Calculated properties

Task: estimate the DFT (r2SCAN) result for Mg2Pd2AgZn5 (P4/mbm).
Answer: imaginary dielectric function ε2 (interband only) at 0.5 eV 117, imaginary dielectric function ε2 (interband only) at 0.75 eV 95, imaginary dielectric function ε2 (interband only) at 1 eV 53, imaginary dielectric function ε2 (interband only) at 1.25 eV 33, imaginary dielectric function ε2 (interband only) at 1.5 eV 23 and imaginary dielectric function ε2 (interband only) at 2 eV 12

Task: estimate the r2SCAN+rVV10 result for Ca2La4Sb3N2 (I4/mmm).
Answer: imaginary dielectric function ε2 (interband only) at 3 eV 12 and imaginary dielectric function ε2 (interband only) at 5 eV 8.0

Q: What does DFT (r2SCAN) give for ScCrRu2C (P4/mmm)?
A: The imaginary dielectric function ε2 (interband only) at 3 eV is 22 and the imaginary dielectric function ε2 (interband only) at 5 eV is 9.4.

Q: What does DFT (r2SCAN) give for Ca2NiSi2 (C2/m)?
A: The imaginary dielectric function ε2 (interband only) at 0.5 eV is 27, the imaginary dielectric function ε2 (interband only) at 0.75 eV is 18, the imaginary dielectric function ε2 (interband only) at 1 eV is 18, the imaginary dielectric function ε2 (interband only) at 1.25 eV is 15, the imaginary dielectric function ε2 (interband only) at 1.5 eV is 12 and the imaginary dielectric function ε2 (interband only) at 2 eV is 15.

Q: What does DFT (r2SCAN) give for RhPt3Ga2 (Pmc21)?
A: The imaginary dielectric function ε2 (interband only) at 0.5 eV is 75, the imaginary dielectric function ε2 (interband only) at 0.75 eV is 50, the imaginary dielectric function ε2 (interband only) at 1 eV is 44, the imaginary dielectric function ε2 (interband only) at 1.25 eV is 33, the imaginary dielectric function ε2 (interband only) at 1.5 eV is 35 and the imaginary dielectric function ε2 (interband only) at 2 eV is 24.

Q: What does DFT (r2SCAN) give for Mg2Pt6B (P4/mmm)?
A: The imaginary dielectric function ε2 (interband only) at 0.5 eV is 53, the imaginary dielectric function ε2 (interband only) at 0.75 eV is 21, the imaginary dielectric function ε2 (interband only) at 1 eV is 22, the imaginary dielectric function ε2 (interband only) at 1.25 eV is 39, the imaginary dielectric function ε2 (interband only) at 1.5 eV is 53 and the imaginary dielectric function ε2 (interband only) at 2 eV is 34.

Task: estimate the DFT (r2SCAN) result for Sr3Ag2Au (Cmmm).
Answer: imaginary dielectric function ε2 (interband only) at 3 eV 5.2 and imaginary dielectric function ε2 (interband only) at 5 eV 4.4

Q: What does DFT (r2SCAN) give for Ba2InTiO6 (Fm-3m)?
A: The imaginary dielectric function ε2 (interband only) at 3 eV is 0.03 and the imaginary dielectric function ε2 (interband only) at 5 eV is 3.4.